| formula | space group | case | theory | (100) surface energy γ for the lowest-energy termination at the boron-rich limit [J/m^2] | work function of the energetically preferred (100) termination in the boron-rich limit [eV] |
|---|---|---|---|---|---|
| Pd7B3 | P6_3mc | face: (1 0 0), rich: B | DFT-PBEsol | 1.79 | 4.81 |